Formula  Space group  System  Method  Result
PtDySb  I4̄m2  -1% uniaxial strain along [001]  MACE-MPA-0 (machine-learned potential)  energy relative to the unstrained cell 0.930 meV/atom; uniaxial stress, positive in tension -1.256 GPa
monoclinic aluminum orthoniobate  -  +1.6% uniaxial strain along [010]  r2SCAN meta-GGA  energy relative to the unstrained cell 2.516 meV/atom; uniaxial stress, positive in tension 4.480 GPa
CuIrTi₂Hf₂  P4/mmm  -2.4% biaxial strain in the (001) plane  PET-OMat-S (machine-learned potential)  energy relative to the unstrained cell 10.21 meV/atom; mean in-plane stress, positive in tension -4.157 GPa
pyrite-type palladium diselenide  -  +2% uniaxial strain along [010]  LDA+SOC  energy relative to the unstrained cell 0.588 meV/atom; uniaxial stress, positive in tension 0.884 GPa